{"compound": "*CH3NH → *CH3 + *NH on the Al-terminated (110) facet of Al3Ti", "method": "RPBE//rev-vdW-DF2", "remark": "not checked against measurements", "surface reaction energy ΔE, each adsorbate in its own cell [eV]": -0.31}
{"compound": "AlN(0001) with a 3:4 ratio of adsorbed F to top-layer Al", "system": "surface Al atom (bonded to F and 3 N; 1.7 Å below the adsorbate-free surface's top heavy atom; one of 3 alike) beside reacted AlCl3 (split into AlCl2 (on Al and F) and Cl (on Al)), coverage 1.00 per nm²", "method": "r2SCAN ΔSCF on r2SCAN+rVV10 geometries", "remark": "its lab check passed, but had no case like this; the slab has an unscreened polarization field; the slab's own field lowers the top's lines by roughly 0.55 eV against the substrate's; its calibration, in a metal, may not carry over; other products may be lower", "aluminum 2p3/2 ionisation energy referred to the adsorbate-free surface's vacuum level after calibration against a single measured line [eV]": 79.68}